DFT results

## tetragonal Zn$_2$CdMgO$_4$ (I$\bar{4}$), neutral Zn vacancy ($\mathrm{V_{Zn}}$) (site 1 of 2), 32-atom host supercell, chemical potentials taken from the elemental phases
SevenNet-0 (machine-learned potential) results
formation energy E$_f$: 5.25 eV

## TiMn2Al (Fm-3m)
DFT-PBEsol results
lattice parameter a: 5.879 Å

## BaH5O3Cl (P4/nmm), Sr substituting for Ba, 1 in 4
r²SCAN+D3(BJ) results
lattice parameter a: 4.460 Å
c-axis length: 11.29 Å
mean distance between the dopant and its 4 nearest neighbours: 2.606 Å
ΔV$_{atom}$/V$_{atom}$: -1.936 %

## orthorhombic Zn$_2$Cd$_3$Se$_2$Te$_3$ (Imm2), (100) surface, 4.3-Å-thick slab
r²SCAN+rVV10 results
CBM depth below vacuum: 3.41 eV

## Cu$_3$Ag, film, in (110) orientation,, around 8 Å thick, {100} surface in the parent cubic setting, substitutional Pt on the outermost Ag sites
HSE03 results
work function Φ: 4.71 eV

## rhombohedral Y$_8$CP$_3$Se$_3$ (R$\bar{3}$m), neutral C self-interstitial ($\mathrm{C_{i}}$), 30-atom host supercell, chemical potentials taken from the elemental phases
DFT (LDA) results
remark: doubtful: it includes the strain energy of another functional's geometry
formation energy E$_f$: -0.60 eV

## rhombohedral In$_2$YRbI$_6$ (R3)
DFT (LDA) results
theoretical largest energy gap near the Fermi level: 2.363 eV
theoretical gap between the highest occupied and lowest unoccupied levels: 2.363 eV

## rhombohedral Al$_2$Cu$_3$Ag$_2$ (R3m), neutral Ag-on-Al antisite defect ($\mathrm{Ag_{Al}}$) (next to 6 Al and 6 Cu), 28-atom host supercell, chemical potentials taken from the elemental phases
PET-OMAD-S (machine-learned potential) results
formation energy E$_f$: 0.30 eV